rev-vdW-DF2 run on CCHCH(C)O adsorbed on the Ir (211) facet finished: shortest C–Ir bond length between adsorbate and surface = 1.97 Å, shortest O–Ir bond length between adsorbate and surface = 2.09 Å, length of the longest C-C bond within the adsorbed species = 1.56 Å, d(C–H) in the adsorbate = 1.10 Å, d(C–O) in the adsorbate = 1.47 Å